Calculated properties

According to rev-vdW-DF2//r2SCAN+rVV10, the reaction O-H* + Mn(iPr-amd)2 → O-Mn(iPr-amd)* + HiPr-amd (first ligand exchange; iPr-amd = N,N'-diisopropylacetamidinato) on hydroxyl-terminated α-Al₂O₃(0001), 15.3 bridging OH per nm² (1.37 nm² cell) (remark: r2SCAN+rVV10 missed its lab check on barriers) has a max(Ej − Ei) over all states i and later states j of the reaction path, including the desorbed state of 0.81 eV.
According to rev-vdW-DF2//r2SCAN+rVV10, the etch step *Ru + *I → RuI(g) (the Ru is an adatom, and takes I from the terrace) on Ru(0001) at a terrace loading of 1.0 I/nm² (1.01 nm² cell) (remark: not checked against measurements; its electronic state is in doubt; the open-shell product is less sure; the products lie above the transition state; the saddle covers only part of the step) has a largest cumulative energy rise from any state to a later one on the reaction and desorption pathway of 6.28 eV.